First-principles data

* amorphous InGaZnO_x (In/Ga/Zn molar ratio 5/1/6), O atom (neighbours Zn at 1.95 Å (which has 4 O), Zn at 2.07 Å (3 O), In at 2.24 Å (5 O), In at 2.30 Å (6 O); 2.66 Å from the defect) at an O vacancy holding one H (charge 0; as H on metal; the missing O was bonded to 1 In and 3 Zn; nearest metals Zn at 1.9 Å, Zn at 2.0 Å, In at 2.2 Å, Zn at 2.2 Å and Zn at 3.1 Å): LAK on r2SCAN geometries (remark: not checked against measurements; a learned potential made the glass; it may ionize in a larger cell; this form is never the stable one in HSE06) one-third of the trace of the ¹⁷O hyperfine tensor -43.3 MHz, ¹⁷O hyperfine principal value (smallest in magnitude) -37.8 MHz, intermediate-magnitude principal value of the ¹⁷O hyperfine tensor -38.4 MHz, oxygen-17 principal hyperfine parameter A of largest magnitude -53.6 MHz
* amorphous InGaZnO4, O atom (neighbours Ga at 1.85 Å (which has 4 O), Zn at 2.07 Å (4 O), In at 2.12 Å (4 O), Zn at 2.38 Å (5 O); 2.14 Å from the defect) at an O vacancy (charge +1; the missing O was bonded to 2 In, 1 Ga and 1 Zn; nearest metals In at 2.1 Å, In at 2.2 Å, Ga at 2.4 Å, Zn at 2.5 Å and In at 3.2 Å): DFT-r2SCAN (remark: not checked against measurements; a learned potential made the glass; this form is never the stable one in HSE06) one-third of the trace of the ¹⁷O hyperfine tensor -63.8 MHz, ¹⁷O hyperfine principal value (smallest in magnitude) -51.1 MHz, intermediate-magnitude principal value of the ¹⁷O hyperfine tensor -51.3 MHz, oxygen-17 principal hyperfine parameter A of largest magnitude -88.9 MHz
* amorphous Ga-Zn oxide (Ga:Zn = 2:1), O atom (neighbours Ga at 1.84 Å (which has 3 O), Ga at 1.86 Å (4 O), Zn at 1.97 Å (4 O); 2.79 Å from the defect) at an O vacancy (charge +1; the missing O was bonded to 2 Ga and 1 Zn; nearest metals Ga at 1.6 Å, Zn at 2.0 Å, Ga at 2.5 Å, Zn at 2.9 Å and Ga at 3.1 Å): DFT-r2SCAN (remark: not checked against measurements; a learned potential made the glass; this form is never the stable one in HSE06) one-third of the trace of the ¹⁷O hyperfine tensor -60.7 MHz, ¹⁷O hyperfine principal value (smallest in magnitude) -51.5 MHz, intermediate-magnitude principal value of the ¹⁷O hyperfine tensor -52.0 MHz, oxygen-17 principal hyperfine parameter A of largest magnitude -78.7 MHz
* amorphous Ga2O3, O atom (neighbours Ga at 1.84 Å (which has 4 O), Ga at 1.88 Å (4 O), Ga at 2.04 Å (4 O); 2.99 Å from the defect) at an O vacancy holding one H (charge 0; as H on metal; the missing O was bonded to 3 Ga; nearest metals Ga at 1.8 Å, Ga at 1.9 Å, Ga at 2.1 Å, Ga at 3.1 Å and Ga at 3.3 Å): HSE06 on r2SCAN geometries (remark: not checked against measurements; a learned potential made the glass; this form is never the stable one in HSE06) one-third of the trace of the ¹⁷O hyperfine tensor -139 MHz, ¹⁷O hyperfine principal value (smallest in magnitude) -124 MHz, intermediate-magnitude principal value of the ¹⁷O hyperfine tensor -125 MHz, oxygen-17 principal hyperfine parameter A of largest magnitude -168 MHz
* amorphous InGaZnO_x (In/Ga/Zn molar ratio 1/4/1), O atom (neighbours Ga at 1.83 Å (which has 4 O), Ga at 1.86 Å (3 O), Zn at 1.86 Å (4 O); 3.09 Å from the defect) at an O vacancy (charge +1; the missing O was bonded to 2 Ga and 1 Zn; nearest metals Zn at 1.8 Å, Ga at 1.8 Å, Ga at 2.3 Å, Zn at 3.5 Å and In at 3.6 Å): LAK on r2SCAN geometries (remark: not checked against measurements; a learned potential made the glass; this form is never the stable one in HSE06) one-third of the trace of the ¹⁷O hyperfine tensor -62.4 MHz, ¹⁷O hyperfine principal value (smallest in magnitude) -52.4 MHz, intermediate-magnitude principal value of the ¹⁷O hyperfine tensor -52.7 MHz, oxygen-17 principal hyperfine parameter A of largest magnitude -82.1 MHz
* non-crystalline In-Ga oxide of metal composition In:Ga = 2:1, O atom (neighbours Ga at 2.02 Å (which has 5 O), In at 2.07 Å (4 O), In at 2.11 Å (5 O); 2.94 Å from the defect) at an O vacancy (charge +1; the missing O was bonded to 4 In; nearest metals In at 2.1 Å, In at 2.2 Å, In at 2.4 Å, In at 2.5 Å and Ga at 3.4 Å): LAK on r2SCAN geometries (remark: not checked against measurements; a learned potential made the glass; it may ionize in a larger cell; this form is never the stable one in HSE06) one-third of the trace of the ¹⁷O hyperfine tensor -62.0 MHz, ¹⁷O hyperfine principal value (smallest in magnitude) -50.6 MHz, intermediate-magnitude principal value of the ¹⁷O hyperfine tensor -50.9 MHz, oxygen-17 principal hyperfine parameter A of largest magnitude -84.5 MHz
* non-crystalline Ga-Zn oxide of metal composition Ga:Zn = 1:1, O atom (neighbours Ga at 1.80 Å (which has 3 O), Zn at 1.87 Å (4 O), Zn at 1.94 Å (4 O); 1.63 Å from the defect) at an O vacancy (charge +1; the missing O was bonded to 1 Ga and 2 Zn; nearest metals Ga at 1.5 Å, Zn at 2.1 Å, Zn at 2.2 Å, Ga at 2.9 Å and Ga at 3.2 Å): LAK on r2SCAN geometries (remark: not checked against measurements; a learned potential made the glass; this form is never the stable one in HSE06) one-third of the trace of the ¹⁷O hyperfine tensor -61.4 MHz, ¹⁷O hyperfine principal value (smallest in magnitude) -48.9 MHz, intermediate-magnitude principal value of the ¹⁷O hyperfine tensor -49.3 MHz, oxygen-17 principal hyperfine parameter A of largest magnitude -85.9 MHz
* non-crystalline In-Zn oxide of metal composition In:Zn = 5:1, O atom (neighbours Zn at 1.98 Å (which has 4 O), In at 2.11 Å (4 O), In at 2.19 Å (4 O), In at 2.31 Å (6 O); 2.42 Å from the defect) at an O vacancy (charge +1; the missing O was bonded to 3 In; nearest metals In at 2.0 Å, In at 2.0 Å, In at 2.3 Å, Zn at 3.4 Å and Zn at 3.5 Å): LAK on r2SCAN geometries (remark: not checked against measurements; a learned potential made the glass; it may ionize in a larger cell; this form is never the stable one in HSE06) one-third of the trace of the ¹⁷O hyperfine tensor -102 MHz, ¹⁷O hyperfine principal value (smallest in magnitude) -89.0 MHz, intermediate-magnitude principal value of the ¹⁷O hyperfine tensor -90.0 MHz, oxygen-17 principal hyperfine parameter A of largest magnitude -126 MHz
* amorphous In-Ga-Zn oxide (In:Ga:Zn = 1:3:6), O atom (neighbours Ga at 1.87 Å (which has 4 O), Ga at 1.90 Å (4 O), Zn at 2.05 Å (4 O), Zn at 2.19 Å (4 O); H at 2.22 Å; 2.22 Å from the defect) at interstitial H (charge 0; as H on metal; nearest metals Zn at 1.8 Å, Zn at 1.8 Å, Ga at 2.4 Å, Ga at 2.7 Å and Zn at 3.0 Å): DFT-r2SCAN (remark: a learned potential made the glass; the structure isn't a minimum in HSE06; this form is never the stable one in HSE06) one-third of the trace of the ¹⁷O hyperfine tensor -39.4 MHz, ¹⁷O hyperfine principal value (smallest in magnitude) -26.7 MHz, intermediate-magnitude principal value of the ¹⁷O hyperfine tensor -26.8 MHz, oxygen-17 principal hyperfine parameter A of largest magnitude -64.8 MHz
* non-crystalline Ga-Zn oxide of metal composition Ga:Zn = 5:1, O atom (neighbours Ga at 1.82 Å (which has 4 O), Ga at 1.88 Å (3 O), Zn at 2.18 Å (5 O); 2.97 Å from the defect) at an O vacancy holding one H (charge 0; as H on metal; the missing O was bonded to 3 Ga; nearest metals Ga at 1.5 Å, Ga at 1.8 Å, Ga at 2.1 Å, Ga at 3.2 Å and Ga at 3.7 Å): LAK on r2SCAN geometries (remark: not checked against measurements; a learned potential made the glass; this form is never the stable one in HSE06) one-third of the trace of the ¹⁷O hyperfine tensor -65.0 MHz, ¹⁷O hyperfine principal value (smallest in magnitude) -54.4 MHz, intermediate-magnitude principal value of the ¹⁷O hyperfine tensor -54.7 MHz, oxygen-17 principal hyperfine parameter A of largest magnitude -86.1 MHz
* amorphous InGaZnO_x (In/Ga/Zn molar ratio 2/1/1), O atom (neighbours Ga at 1.90 Å (which has 4 O), Zn at 1.92 Å (4 O), In at 2.12 Å (5 O), In at 2.40 Å (6 O); 2.36 Å from the defect) at interstitial H (charge 0; as H on metal; nearest metals Zn at 1.7 Å, In at 2.5 Å, Ga at 2.6 Å, In at 2.7 Å and In at 2.7 Å): LAK on r2SCAN geometries (remark: a learned potential made the glass; this form is never the stable one in HSE06) one-third of the trace of the ¹⁷O hyperfine tensor -48.7 MHz, ¹⁷O hyperfine principal value (smallest in magnitude) -30.3 MHz, intermediate-magnitude principal value of the ¹⁷O hyperfine tensor -30.5 MHz, oxygen-17 principal hyperfine parameter A of largest magnitude -85.4 MHz
* non-crystalline In-Ga oxide of metal composition In:Ga = 3:1, O atom (neighbours Ga at 1.89 Å (which has 3 O), In at 2.21 Å (5 O), In at 2.29 Å (6 O), In at 2.37 Å (6 O); 2.66 Å from the defect) at an O vacancy (charge +1; the missing O was bonded to 3 In and 1 Ga; nearest metals Ga at 1.9 Å, In at 2.1 Å, In at 2.4 Å, In at 2.5 Å and In at 3.7 Å): DFT-r2SCAN (remark: not checked against measurements; a learned potential made the glass; this form is never the stable one in HSE06) one-third of the trace of the ¹⁷O hyperfine tensor -55.9 MHz, ¹⁷O hyperfine principal value (smallest in magnitude) -44.5 MHz, intermediate-magnitude principal value of the ¹⁷O hyperfine tensor -44.7 MHz, oxygen-17 principal hyperfine parameter A of largest magnitude -78.5 MHz
* amorphous In-Ga-Zn oxide (In:Ga:Zn = 2:1:2), O atom (neighbours Ga at 1.88 Å (which has 3 O), Ga at 1.88 Å (5 O), Zn at 2.32 Å (5 O), In at 2.51 Å (5 O); 3.17 Å from the defect) at an O vacancy (charge +1; the missing O was bonded to 1 In and 2 Ga; nearest metals Ga at 1.6 Å, Ga at 2.0 Å, In at 2.5 Å, Zn at 3.4 Å and Zn at 3.5 Å): LAK on r2SCAN geometries (remark: not checked against measurements; a learned potential made the glass; the structure isn't a minimum in HSE06; it may ionize in a larger cell; this form is never the stable one in HSE06) one-third of the trace of the ¹⁷O hyperfine tensor -36.1 MHz, ¹⁷O hyperfine principal value (smallest in magnitude) -25.8 MHz, intermediate-magnitude principal value of the ¹⁷O hyperfine tensor -26.0 MHz, oxygen-17 principal hyperfine parameter A of largest magnitude -56.5 MHz
* amorphous InGaZnO_x (In/Ga/Zn molar ratio 1/2/1), O atom (neighbours Zn at 1.86 Å (which has 3 O), Ga at 1.94 Å (6 O), Zn at 1.97 Å (4 O); 2.3 Å from the defect) at interstitial H (charge 0; as H on metal; nearest metals Zn at 1.7 Å, Zn at 2.6 Å, Ga at 2.9 Å, Ga at 3.2 Å and Zn at 3.3 Å): HSE06 on r2SCAN geometries (remark: a learned potential made the glass; the structure isn't a minimum in HSE06; this form is never the stable one in HSE06) one-third of the trace of the ¹⁷O hyperfine tensor -50.0 MHz, ¹⁷O hyperfine principal value (smallest in magnitude) -7.0 MHz, intermediate-magnitude principal value of the ¹⁷O hyperfine tensor -8.0 MHz, oxygen-17 principal hyperfine parameter A of largest magnitude -133 MHz
* non-crystalline In-Zn oxide of metal composition In:Zn = 1:2, O atom (neighbours Zn at 1.94 Å (which has 4 O), Zn at 1.94 Å (4 O), Zn at 1.99 Å (4 O), In at 2.35 Å (6 O); 2.37 Å from the defect) with the most spin in its sphere at interstitial H (charge 0; as H on metal; nearest metals Zn at 1.8 Å, Zn at 2.0 Å, In at 2.2 Å, Zn at 3.1 Å and Zn at 3.1 Å): LAK on r2SCAN geometries (remark: a learned potential made the glass; the structure isn't a minimum in HSE06; this form is never the stable one in HSE06) one-third of the trace of the ¹⁷O hyperfine tensor -43.0 MHz, ¹⁷O hyperfine principal value (smallest in magnitude) -11.0 MHz, intermediate-magnitude principal value of the ¹⁷O hyperfine tensor -12.0 MHz, oxygen-17 principal hyperfine parameter A of largest magnitude -107 MHz
* amorphous In-Ga-Zn oxide (In:Ga:Zn = 1:3:2), O atom (neighbours Ga at 1.86 Å (which has 5 O), Ga at 1.89 Å (4 O), Zn at 2.02 Å (4 O); 2.46 Å from the defect) at interstitial H (charge 0; as H on metal; nearest metals Zn at 1.8 Å, Ga at 2.4 Å, Ga at 2.6 Å, Ga at 3.1 Å and Ga at 3.3 Å): LAK on r2SCAN geometries (remark: a learned potential made the glass; this form is never the stable one in HSE06) one-third of the trace of the ¹⁷O hyperfine tensor -31.5 MHz, ¹⁷O hyperfine principal value (smallest in magnitude) -22.4 MHz, intermediate-magnitude principal value of the ¹⁷O hyperfine tensor -22.5 MHz, oxygen-17 principal hyperfine parameter A of largest magnitude -49.5 MHz
* non-crystalline Ga-Zn oxide of metal composition Ga:Zn = 1:5, O atom (neighbours Ga at 1.83 Å (which has 3 O), Zn at 1.91 Å (4 O), Zn at 1.95 Å (4 O); 2.39 Å from the defect) at an O vacancy (charge +1; the missing O was bonded to 1 Ga and 3 Zn; nearest metals Ga at 1.7 Å, Zn at 1.8 Å, Zn at 2.8 Å, Zn at 2.8 Å and Zn at 3.1 Å): HSE06 on r2SCAN geometries (remark: not checked against measurements; a learned potential made the glass; this form is never the stable one in HSE06) one-third of the trace of the ¹⁷O hyperfine tensor -54.9 MHz, ¹⁷O hyperfine principal value (smallest in magnitude) -44.4 MHz, intermediate-magnitude principal value of the ¹⁷O hyperfine tensor -44.7 MHz, oxygen-17 principal hyperfine parameter A of largest magnitude -75.6 MHz
* non-crystalline In-Ga oxide of metal composition In:Ga = 1:1, O atom (neighbours Ga at 1.88 Å (which has 4 O), In at 2.03 Å (4 O), In at 2.19 Å (5 O); 2.25 Å from the defect) at an O vacancy (charge +1; the missing O was bonded to 3 In and 1 Ga; nearest metals In at 1.9 Å, In at 2.1 Å, Ga at 2.4 Å, In at 2.6 Å and In at 3.8 Å): HSE06 on r2SCAN geometries (remark: not checked against measurements; a learned potential made the glass; this form is never the stable one in HSE06) one-third of the trace of the ¹⁷O hyperfine tensor -54.5 MHz, ¹⁷O hyperfine principal value (smallest in magnitude) -45.3 MHz, intermediate-magnitude principal value of the ¹⁷O hyperfine tensor -45.5 MHz, oxygen-17 principal hyperfine parameter A of largest magnitude -72.6 MHz
* non-crystalline In-Ga oxide of metal composition In:Ga = 1:5, O atom (neighbours Ga at 1.81 Å (which has 3 O), Ga at 1.89 Å (4 O), In at 2.36 Å (6 O); 2.26 Å from the defect) at an O vacancy (charge +1; the missing O was bonded to 3 Ga; nearest metals Ga at 1.7 Å, Ga at 1.9 Å, Ga at 2.3 Å, In at 3.5 Å and Ga at 3.7 Å): DFT-r2SCAN (remark: not checked against measurements; a learned potential made the glass; this form is never the stable one in HSE06) one-third of the trace of the ¹⁷O hyperfine tensor -35.6 MHz, ¹⁷O hyperfine principal value (smallest in magnitude) -18.4 MHz, intermediate-magnitude principal value of the ¹⁷O hyperfine tensor -18.5 MHz, oxygen-17 principal hyperfine parameter A of largest magnitude -70.0 MHz
* amorphous InGaZnO_x (In/Ga/Zn molar ratio 1/1/2), O atom (neighbours Zn at 1.86 Å (which has 3 O), Ga at 1.87 Å (4 O), In at 2.27 Å (6 O); 3.2 Å from the defect) at an O vacancy (charge +1; the missing O was bonded to 1 In, 1 Ga and 2 Zn; nearest metals In at 1.8 Å, Zn at 2.4 Å, Zn at 2.4 Å, Ga at 2.7 Å and Zn at 3.4 Å): LAK on r2SCAN geometries (remark: not checked against measurements; a learned potential made the glass; this form is never the stable one in HSE06) one-third of the trace of the ¹⁷O hyperfine tensor -18.5 MHz, ¹⁷O hyperfine principal value (smallest in magnitude) -7.6 MHz, intermediate-magnitude principal value of the ¹⁷O hyperfine tensor -8.0 MHz, oxygen-17 principal hyperfine parameter A of largest magnitude -39.7 MHz
* amorphous InGaZnO_x (In/Ga/Zn molar ratio 4/1/1), O atom (neighbours In at 2.12 Å (which has 5 O), In at 2.20 Å (5 O), In at 2.20 Å (6 O), In at 2.22 Å (6 O); 3.11 Å from the defect) at an O vacancy (charge +1; the missing O was bonded to 4 In; nearest metals In at 2.2 Å, In at 2.3 Å, In at 2.5 Å, In at 2.7 Å and Ga at 3.3 Å): DFT-r2SCAN (remark: not checked against measurements; a learned potential made the glass; it may ionize in a larger cell; this form is never the stable one in HSE06) one-third of the trace of the ¹⁷O hyperfine tensor -76.0 MHz, ¹⁷O hyperfine principal value (smallest in magnitude) -66.0 MHz, intermediate-magnitude principal value of the ¹⁷O hyperfine tensor -66.0 MHz, oxygen-17 principal hyperfine parameter A of largest magnitude -96.0 MHz
* amorphous In-Ga-Zn oxide (In:Ga:Zn = 2:1:3), O atom (neighbours Zn at 1.89 Å (which has 3 O), Zn at 1.91 Å (4 O), Zn at 2.06 Å (4 O), Zn at 2.21 Å (5 O); 5.06 Å from the defect) at an O vacancy (charge +1; the missing O was bonded to 3 In and 1 Zn; nearest metals In at 2.3 Å, In at 2.4 Å, Zn at 2.5 Å, In at 2.8 Å and Ga at 3.0 Å): HSE06 on r2SCAN geometries (remark: not checked against measurements; a learned potential made the glass; this form is never the stable one in HSE06) one-third of the trace of the ¹⁷O hyperfine tensor -21.5 MHz, ¹⁷O hyperfine principal value (smallest in magnitude) -10.2 MHz, intermediate-magnitude principal value of the ¹⁷O hyperfine tensor -10.4 MHz, oxygen-17 principal hyperfine parameter A of largest magnitude -43.8 MHz
* non-crystalline In-Zn oxide of metal composition In:Zn = 1:5, O atom (neighbours Zn at 1.96 Å (which has 4 O), Zn at 2.04 Å (4 O), Zn at 2.06 Å (4 O), In at 2.11 Å (4 O); 3.11 Å from the defect) at an O vacancy (charge +1; the missing O was bonded to 2 In and 2 Zn; nearest metals Zn at 2.0 Å, In at 2.3 Å, Zn at 2.5 Å, In at 2.9 Å and Zn at 3.3 Å): LAK on r2SCAN geometries (remark: not checked against measurements; a learned potential made the glass; it may ionize in a larger cell; this form is never the stable one in HSE06) one-third of the trace of the ¹⁷O hyperfine tensor -65.6 MHz, ¹⁷O hyperfine principal value (smallest in magnitude) -56.3 MHz, intermediate-magnitude principal value of the ¹⁷O hyperfine tensor -56.5 MHz, oxygen-17 principal hyperfine parameter A of largest magnitude -84.0 MHz
* non-crystalline In-Zn oxide of metal composition In:Zn = 1:1, O atom (neighbours In at 2.10 Å (which has 5 O), Zn at 2.11 Å (4 O), In at 2.17 Å (6 O), In at 2.25 Å (5 O); 2.44 Å from the defect) at an O vacancy holding two H (charge +1; as two H on metals; the missing O was bonded to 2 In and 1 Zn; nearest metals Zn at 1.8 Å, In at 2.1 Å, In at 2.2 Å, In at 3.2 Å and In at 3.4 Å): LAK on r2SCAN geometries (remark: a learned potential made the glass; the structure isn't a minimum in HSE06; this form is never the stable one in HSE06) one-third of the trace of the ¹⁷O hyperfine tensor -17.0 MHz, ¹⁷O hyperfine principal value (smallest in magnitude) -5.4 MHz, intermediate-magnitude principal value of the ¹⁷O hyperfine tensor -5.6 MHz, oxygen-17 principal hyperfine parameter A of largest magnitude -39.8 MHz
* non-crystalline Ga-Zn oxide of metal composition Ga:Zn = 1:2, O atom (neighbours Zn at 1.90 Å (which has 3 O), Zn at 1.97 Å (4 O), Zn at 2.01 Å (4 O), Zn at 2.04 Å (3 O); 2.48 Å from the defect) at an O vacancy (charge +1; the missing O was bonded to 4 Zn; nearest metals Zn at 1.7 Å, Zn at 1.7 Å, Zn at 2.2 Å, Zn at 3.2 Å and Zn at 3.3 Å): DFT-r2SCAN (remark: not checked against measurements; a learned potential made the glass; the structure isn't a minimum in HSE06; this form is never the stable one in HSE06) one-third of the trace of the ¹⁷O hyperfine tensor -37.4 MHz, ¹⁷O hyperfine principal value (smallest in magnitude) -27.2 MHz, intermediate-magnitude principal value of the ¹⁷O hyperfine tensor -27.3 MHz, oxygen-17 principal hyperfine parameter A of largest magnitude -57.8 MHz
* amorphous InGaZnO_x (In/Ga/Zn molar ratio 3/1/2), O atom (neighbours Zn at 1.93 Å (which has 5 O), Zn at 1.97 Å (4 O), In at 2.13 Å (5 O), In at 2.17 Å (6 O); 2.39 Å from the defect) at interstitial H (charge 0; as H on metal; nearest metals Zn at 1.7 Å, In at 1.9 Å, In at 2.8 Å, Zn at 2.9 Å and Zn at 3.0 Å): LAK on r2SCAN geometries (remark: a learned potential made the glass; the structure isn't a minimum in HSE06; this form is never the stable one in HSE06) one-third of the trace of the ¹⁷O hyperfine tensor -30.6 MHz, ¹⁷O hyperfine principal value (smallest in magnitude) -9.9 MHz, intermediate-magnitude principal value of the ¹⁷O hyperfine tensor -10.1 MHz, oxygen-17 principal hyperfine parameter A of largest magnitude -71.8 MHz
* amorphous InGaZnO_x (In/Ga/Zn molar ratio 3/2/1), O atom (neighbours Zn at 1.93 Å (which has 4 O), Zn at 2.00 Å (4 O), In at 2.15 Å (6 O), In at 2.37 Å (6 O); H at 2.27 Å; 2.28 Å from the defect) at interstitial H (charge 0; as H on metal; nearest metals Zn at 1.7 Å, Ga at 2.5 Å, In at 2.8 Å, Ga at 2.9 Å and In at 2.9 Å): DFT-r2SCAN (remark: a learned potential made the glass; this form is never the stable one in HSE06) one-third of the trace of the ¹⁷O hyperfine tensor -61.0 MHz, ¹⁷O hyperfine principal value (smallest in magnitude) -21.0 MHz, intermediate-magnitude principal value of the ¹⁷O hyperfine tensor -21.0 MHz, oxygen-17 principal hyperfine parameter A of largest magnitude -139 MHz
* amorphous In-Ga-Zn oxide (In:Ga:Zn = 2:3:1), O atom (neighbours Ga at 1.86 Å (which has 4 O), Ga at 1.87 Å (4 O), Ga at 1.88 Å (3 O); 3.61 Å from the defect) at an O vacancy holding one H (charge 0; as H on metal; the missing O was bonded to 1 In, 1 Ga and 1 Zn; nearest metals In at 1.9 Å, Zn at 2.1 Å, Ga at 2.3 Å, In at 3.3 Å and In at 3.4 Å): LAK on r2SCAN geometries (remark: not checked against measurements; a learned potential made the glass; it may ionize in a larger cell; this form is never the stable one in HSE06) one-third of the trace of the ¹⁷O hyperfine tensor -53.7 MHz, ¹⁷O hyperfine principal value (smallest in magnitude) -45.7 MHz, intermediate-magnitude principal value of the ¹⁷O hyperfine tensor -45.8 MHz, oxygen-17 principal hyperfine parameter A of largest magnitude -69.6 MHz
* amorphous In-Zn oxide (In:Zn = 2:1), O atom (neighbours In at 2.13 Å (which has 6 O), In at 2.13 Å (4 O), In at 2.14 Å (6 O), In at 2.31 Å (6 O); 3.58 Å from the defect) at an O vacancy (charge +1; the missing O was bonded to 4 In; nearest metals In at 2.0 Å, In at 2.3 Å, In at 2.4 Å, In at 2.8 Å and Zn at 3.7 Å): LAK on r2SCAN geometries (remark: not checked against measurements; a learned potential made the glass; the structure isn't a minimum in HSE06; it may ionize in a larger cell; this form is never the stable one in HSE06) one-third of the trace of the ¹⁷O hyperfine tensor -40.4 MHz, ¹⁷O hyperfine principal value (smallest in magnitude) -33.7 MHz, intermediate-magnitude principal value of the ¹⁷O hyperfine tensor -34.0 MHz, oxygen-17 principal hyperfine parameter A of largest magnitude -53.4 MHz
* amorphous InGaZnO_x (In/Ga/Zn molar ratio 4/2/3), O atom (neighbours Ga at 1.81 Å (which has 3 O), Zn at 1.98 Å (4 O), In at 2.11 Å (5 O); 3.19 Å from the defect) at an O vacancy (charge +1; the missing O was bonded to 1 In, 1 Ga and 1 Zn; nearest metals Ga at 1.9 Å, Zn at 2.4 Å, In at 2.5 Å, Zn at 2.9 Å and In at 3.5 Å): LAK on r2SCAN geometries (remark: not checked against measurements; a learned potential made the glass; it may ionize in a larger cell; this form is never the stable one in HSE06) one-third of the trace of the ¹⁷O hyperfine tensor -65.9 MHz, ¹⁷O hyperfine principal value (smallest in magnitude) -55.0 MHz, intermediate-magnitude principal value of the ¹⁷O hyperfine tensor -55.6 MHz, oxygen-17 principal hyperfine parameter A of largest magnitude -87.2 MHz
* amorphous InGaZnO_x (In/Ga/Zn molar ratio 3/1/1), O atom (neighbours Zn at 1.95 Å (which has 4 O), In at 2.14 Å (5 O), In at 2.17 Å (5 O), In at 2.33 Å (6 O); 2.84 Å from the defect) at an O vacancy (charge +1; the missing O was bonded to 3 In and 1 Zn; nearest metals In at 2.1 Å, In at 2.3 Å, Zn at 2.6 Å, In at 2.7 Å and Zn at 2.9 Å): DFT-r2SCAN (remark: not checked against measurements; a learned potential made the glass; it may ionize in a larger cell; this form is never the stable one in HSE06) one-third of the trace of the ¹⁷O hyperfine tensor -107 MHz, ¹⁷O hyperfine principal value (smallest in magnitude) -98.0 MHz, intermediate-magnitude principal value of the ¹⁷O hyperfine tensor -99.0 MHz, oxygen-17 principal hyperfine parameter A of largest magnitude -122 MHz